[optB86b-vdW] Hf3VC3N [R3m]: N(E) within ~0.2 eV of EF = 0.217 states/eV per atom
[r²SCAN] tetragonal CuSbAs₂ [I4̄2d, no. 122], -3% (001) biaxial strain: N(E) within ~0.2 eV of EF = 0.117 states/eV per atom, E_strain = 13.86 meV/atom, avg. in-plane stress (+ = tension) = -3.090 GPa
[BEEF-vdW] PtAl4Pb [P4/mmm]: N(E) within ~0.2 eV of EF = 0.340 states/eV per atom
[HSE] Ni7Ag2 [P-62m] (remark: doubtful: the cell isn't fully relaxed): N(E) within ~0.2 eV of EF = 0.327 states/eV per atom, spin polarization ratio near the Fermi energy = -29.82 %, maximum spin magnetic moment on a single atom = 1.022 μ_B
[r²SCAN] tetragonal Nb₈Mn [I4/mmm, no. 139]: N(E) within ~0.2 eV of EF = 1.144 states/eV per atom
[HSE03] monoclinic TaPtS₄ [P2/m, no. 10], pressure: 2 GPa: N(E) within ~0.2 eV of EF = 0.465 states/eV per atom
[WC] L12 VPd₃, +1.5% strain applied along the [001] axis: N(E) within ~0.2 eV of EF = 1.213 states/eV per atom, spin polarization ratio near the Fermi energy = 87.59 %, maximum spin magnetic moment on a single atom = 1.320 μ_B
[vdW-DF2] rhombohedral CuAuSn [R3̄m, no. 166]: N(E) within ~0.2 eV of EF = 0.337 states/eV per atom
[GGA-PBEsol] hexagonal DyZnSi [P6̄m2, no. 187]: N(E) within ~0.2 eV of EF = 2.604 states/eV per atom, mean magnitude of the group velocity on the Fermi surface = 1.029 10⁵ m/s, spin polarization ratio near the Fermi energy = -84.17 %, maximum spin magnetic moment on a single atom = 4.775 μ_B
[GGA-PBEsol] tetragonal Cu₂ZnGaTe₄ [I4̄, no. 82]: N(E) within ~0.2 eV of EF = 0.414 states/eV per atom, Voigt–Reuss–Hill shear modulus = 20.08 GPa, modulus of elasticity (Hill average) = 53.92 GPa, second-order elastic constant C11 = 73.89 GPa, second-order elastic constant C12 = 48.58 GPa, second-order elastic constant C13 = 48.56 GPa
[GGA-PBEsol] Sn4Se5 [I4/m]: N(E) within ~0.2 eV of EF = 0.497 states/eV per atom
[r2SCAN+D3(BJ)] hexagonal Hf₆AlGaP [P6̄, no. 174]: N(E) within ~0.2 eV of EF = 0.533 states/eV per atom
[AM05] Sr2MgPBi [P4/mmm]: N(E) within ~0.2 eV of EF = 0.100 states/eV per atom
[GGA-PBEsol] monoclinic Cu₄AgSn [C2, no. 5]: N(E) within ~0.2 eV of EF = 0.277 states/eV per atom
[WC] rhombohedral Rh [R3̄m, no. 166], pressure: 1.5 GPa: N(E) within ~0.2 eV of EF = 1.532 states/eV per atom, mean magnitude of the group velocity on the Fermi surface = 4.002 10⁵ m/s
[HSE] tetragonal La₂InO₂ [I4/mmm, no. 139], +1.6% equibiaxial strain in (001), other strain components zero: N(E) within ~0.2 eV of EF = 0.548 states/eV per atom, E_strain = 5.386 meV/atom, avg. in-plane stress (+ = tension) = 2.085 GPa
[optB86b-vdW] Ta2Mn3Al [P4/mmm]: N(E) within ~0.2 eV of EF = 0.951 states/eV per atom, spin polarization ratio near the Fermi energy = -76.40 %, maximum spin magnetic moment on a single atom = 0.862 μ_B
[OFR2] tetragonal Sr₂CdAl₇ [P4̄m2, no. 115]: N(E) within ~0.2 eV of EF = 0.212 states/eV per atom
[rVV10] trigonal HfPt₂Se₅Te [P3m1, no. 156], -0.75% (0001) biaxial strain: N(E) within ~0.2 eV of EF = 0.170 states/eV per atom, E_strain = 1.182 meV/atom, avg. in-plane stress (+ = tension) = -1.061 GPa
[r²SCAN] tetragonal CoNi₃Pt₄ [I4/mmm, no. 139]: N(E) within ~0.2 eV of EF = 0.900 states/eV per atom, spin polarization ratio near the Fermi energy = -60.85 %, maximum spin magnetic moment on a single atom = 2.176 μ_B
[r²SCAN] monoclinic Ta₂Mo₄C₃ [C2/m, no. 12], -2.4% equibiaxial strain in (001), other strain components zero: N(E) within ~0.2 eV of EF = 0.389 states/eV per atom, E_strain = 31.96 meV/atom, avg. in-plane stress (+ = tension) = -17.52 GPa
[r2SCAN+D3(BJ)] InCuBi2O2S2 [P-4m2], on the lattice of LiCuBi2O2S2: N(E) within ~0.2 eV of EF = 0.314 states/eV per atom
[LAK] tetragonal Ni₇CuN₂ [P4/mmm, no. 123]: N(E) within ~0.2 eV of EF = 0.834 states/eV per atom, spin polarization ratio near the Fermi energy = -67.71 %, maximum spin magnetic moment on a single atom = 1.189 μ_B
[GGA-PBEsol] FeCoPt [P63/mmc]: N(E) within ~0.2 eV of EF = 0.517 states/eV per atom, spin polarization ratio near the Fermi energy = -49.20 %, Voigt–Reuss–Hill shear modulus = 108.1 GPa, modulus of elasticity (Hill average) = 282.1 GPa, second-order elastic constant C11 = 417.6 GPa, second-order elastic constant C12 = 163.3 GPa